Simulation summary

bare Cu(111) surface, ordered monolayer of the alkyne C20H38 (R-C≡CH → RCC* + ½ H2, R = octadecyl), Γ = 3.64 molecules nm⁻², 1/cell
functional: rev-vdW-DF2
remark: this kind of calculation missed its lab check; such tilts were far too large
chain tilt angle from the surface normal: 51 degrees